Computed values

rev-vdW-DF2//r²SCAN+rVV10 predicts that (benzene)(1,3-cyclohexadiene)ruthenium adsorbed on α-cristobalite SiO2(101) with 2.4 OSiMe3 and 2.4 OH per nm² (associative (non-dissociative) adsorption at 0.61 nm⁻²) (remark: not checked against measurements; one of several forms of this termination) has an adsorption energy (negative if bound) of -0.48 eV.
r²SCAN+rVV10//rev-vdW-DF2 gives SiH2Cl2(ads) on Mo(110) (remark: the same calculation in rev-vdW-DF2 missed its lab check; some starts fell apart, so it may be short-lived) an adsorption energy (negative if bound) of -2.87 eV and a formation energy (against HCl(g), SiH4(g) and H2(g)) of -4.54 eV.